Calculated properties

Mg₂SmH₇ in P4₁2₁2 was studied in HSE06 (remark: 4f levels left out), where its calculated bandgap equals 3.3 eV.
Ca₂Sr₁₃ in P1̄ was studied in r2SCAN, where its calculated bandgap equals 0.0 eV.
SnIn₁₀S₁₄ in Pm was studied in r2SCAN, where its calculated bandgap equals 1.3 eV.
Within HSE06, CaRb₂GeBr₆ in Fm3̄m is found to have a calculated bandgap of 4.0 eV.
Within HSE06, PbSr₂Li₄Ge in Pmm2 is found to have a calculated bandgap of 0.0 eV.
CuMnFeO4 in P4122 was studied in HSE06, where its calculated bandgap equals 0.7 eV.
Within HSE06, InLaPo₂ in Amm2 is found to have a calculated bandgap of 0.4 eV.
Within HSE06, CeLa₃O₆ in R3̄ is found to have a calculated bandgap of 2.3 eV.
Within HSE06, ScK₂F₅ in C2/m is found to have a calculated bandgap of 9.2 eV.
berthierite (FeSb₂S₄) in Pnma was studied in HSE06, where its calculated bandgap equals 1.8 eV.
Within HSE06, NaInPO₄F in C2/c is found to have a calculated bandgap of 5.4 eV.
Sr2GaWO6 in P21/c was studied in HSE06, where its calculated bandgap equals 1.4 eV.
Within HSE06, Rb2NaOBr in P4/mmm is found to have a calculated bandgap of 2.2 eV.
Within HSE06, Sr2CrO5 in C2/m is found to have a calculated bandgap of 2.1 eV.
C12H10Ho2O16 in P-1 was studied in HSE06 (remark: 4f levels left out), where its calculated bandgap equals 4.7 eV.
Within r2SCAN, AuCu₂La₂ in C2/m is found to have a calculated bandgap of 0.0 eV.
Ca6HfO8 in Fm-3m was studied in GW (G0W0@r²SCAN), where its calculated bandgap equals 7.0 eV.
Nd(NO₃)₃·6H₂O in P1̄ was studied in HSE06 (remark: 4f levels left out), where its calculated bandgap equals 5.4 eV.
C₁₀H₃₀N₄NiO₆ in P1̄ was studied in HSE06, where its calculated bandgap equals 5.1 eV.
Li2Cr2O7·2H2O in Cc was studied in HSE06, where its calculated bandgap equals 4.3 eV.
Zr₃Br₂Cl₄ in P3m1 was studied in HSE06, where its calculated bandgap equals 1.0 eV.
Within r2SCAN, MgNaFr₂F₆ in Fm3̄m is found to have a calculated bandgap of 0.0 eV.
NbRb₂OF₅ in I4mm was studied in HSE06, where its calculated bandgap equals 6.5 eV.
ScBe₂RbCl₈ in R3̄ was studied in HSE06, where its calculated bandgap equals 4.4 eV.